Simulation summary

Compound	Case	Functional	Mean O–W distance (defect O to 3 W neighbours) [Å]	Mean P–W distance (defect P to 3 W neighbours) [Å]
2H-tungsten diselenide	O–P defect pair (O_Se–P_Se), 2H polytype, experimental lattice, charge 0, C1 symmetry	RPBE	2.082	2.428